Simulation summary

r2SCAN+rVV10 gives a C atom (in C5H9O2; bonded to 2 C and O) of reacted acetylacetone (enol) (turned into C5H9O2 (with H from the slab, on Si)) on Si0.5Ge0.5(100)-(2×1), with one H on each dimer atom (coverage 0.82 per nm²) (remark: one random arrangement of the alloy; other products may be lower) a shortest bond length C-C of 1.34 Å, a longest bond length C-C of 1.49 Å, a bond length C-O of 1.36 Å and a height above the adsorbate-free surface's top heavy atom of 3.1 Å.
r2SCAN+rVV10 gives a C atom (bonded to 3 C and Ru; one of 3 alike) of intact adsorbed (2,4-dimethylpentadienyl)(ethylcyclopentadienyl)ruthenium on surface-hydroxylated m-HfO2(-111) (2.3 OH_t and 2.3 OH_br per nm²) (coverage 0.76 per nm²) a shortest bond length C-C of 1.43 Å, a longest bond length C-C of 1.50 Å, a bond length C-Ru of 2.16 Å and a height above the adsorbate-free surface's top heavy atom of 2.9 Å.
r2SCAN+rVV10 gives a C atom (bonded to 2 C, and to 2 Ru of the surface) of intact adsorbed 3-hexyne on Ru(0001), with a full layer of H in fcc hollows (coverage 0.99 per nm²) (remark: at best metastable, as a reacted form is lower; a bond of the surface opens) a shortest bond length C-C of 1.40 Å, a longest bond length C-C of 1.51 Å, a shortest bond length C-Ru (to the surface) of 2.07 Å, a longest bond length C-Ru (to the surface) of 2.22 Å and a height above the adsorbate-free surface's top heavy atom of 1.9 Å.